{"compound": "one Mn atom on free-standing graphene with a divacancy whose 4 rim atoms are alternately substituted by N and O", "system": "at its final position after adsorption", "method": "r2SCAN+rVV10", "Bader charge of Mn [e]": 1.40, "r_min(Mn–N) [angstrom]": 1.98, "r_min(Mn–O) [angstrom]": 2.08}
{"compound": "tantalum", "space_group": "Im-3m, No. 229", "system": "manganese at an interstitial site", "method": "DFT-r2SCAN", "Bader charge on Mn [e]": -1.05, "μ(Mn) [Bohr magnetons]": 0.0, "Ω_rel [Å³]": 16.8, "shortest manganese-tantalum distance [angstrom]": 2.19}
{"compound": "TiAlN2", "space_group": "I41/amd, No. 141", "system": "aluminum-site manganese, alloy with ordered site occupancies", "method": "DFT-r2SCAN", "Bader charge on Mn [e]": 1.27, "μ(Mn) [Bohr magnetons]": 3.79, "Ω_rel [Å³]": 3.3, "shortest manganese-nitrogen distance [angstrom]": 2.09}
{"compound": "single Mn atom on freestanding 1H-WS2 monolayer with one S vacancy in the top S layer", "system": "adatom arriving from the upper side, at its relaxed position", "method": "r2SCAN+rVV10", "Bader charge of Mn [e]": 0.62, "atomic moment of manganese by Hirshfeld analysis [Bohr magnetons]": 3.89, "total spin moment of the cell [Bohr magnetons]": 3, "r_min(Mn–W) [angstrom]": 2.64}